Simulation summary

[DFT (r2SCAN)] PbO2 [I4/m]: linear pressure coefficient of E_g = 40.2 meV/GPa, computed volume deformation potential of the band gap a_V = -2.75 eV, computed logarithmic volume derivative of the minimum direct bandgap = -3.46 eV, B = 68.4 GPa; vs measured: PbO2 (III): bulk modulus 223 GPa
[hybrid DFT (HSE06)] Hg4MgTe5 [P3m1, no. 156]: computed smallest direct gap = 0.29 eV, computed band gap with SOC = 0.00 eV
[DFT (r2SCAN)] Al4ZnZr [Cmmm, no. 65]: width of the photon-energy range with hyperbolic dispersion = 0.00 eV, ⟨ε_2^inter⟩ (800–2500 nm) = 43
[r2SCAN+rVV10] LuOI [P4/nmm]: nearest-neighbour Lu–O distance = 2.20 angstrom, nearest-neighbour Lu–I distance = 3.30 angstrom
[DFT (r2SCAN)] Sc3P [Pnma]: elastic tensor component C11 = 151 GPa, elastic tensor component C12 = 60.2 GPa, elastic tensor component C13 = 60.3 GPa, elastic tensor component C22 = 147 GPa, elastic tensor component C23 = 31.9 GPa, elastic tensor component C33 = 113 GPa
[r2SCAN+rVV10] C10H11N3O2 [P-1]: nitrogen 2p occupation number per atom = 3.0, occupied N 2p band center relative to the valence band maximum = -5.28 eV
[DFT (r2SCAN)] Mg4YSr [F-43m, no. 216]: Im ε_inter at ħω = 3 eV = 11, Im ε_inter at ħω = 5 eV = 2.6
[DFT (r2SCAN)] MgAlF5·2H2O [Imma]: modulus of rigidity = 43.8 GPa, Young modulus = 109 GPa, Poisson's ratio ν = 0.25, mass density = 2.54 g/cm^3, B = 69.3 GPa, universal elastic anisotropy index = 0.36
[DFT (r2SCAN)] InPdZr2 [P4/mmm, no. 123]: Im ε_inter at ħω = 0.5 eV = 72, Im ε_inter at ħω = 0.75 eV = 42, Im ε_inter at ħω = 1 eV = 31, Im ε_inter at ħω = 1.25 eV = 24, Im ε_inter at ħω = 1.5 eV = 20, Im ε_inter at ħω = 2 eV = 15
[r2SCAN+U] TiV15O24 [P1]: mean Bader atomic volume of titanium = 7.0 Å³, mean Bader atomic volume of vanadium = 8.0 Å³, mean Bader atomic volume of oxygen = 11.7 Å³
[DFT (r2SCAN)] RbPdH2F8 [P-1]: local magnetic moment on Pd = 0.37 Bohr magnetons
[DFT (r2SCAN)] VLaB4 [P6/mmm, no. 191]: boron 2p occupation number per atom = 2.5, DOS-weighted average of E − E_F over occupied B 2p states = -4.64 eV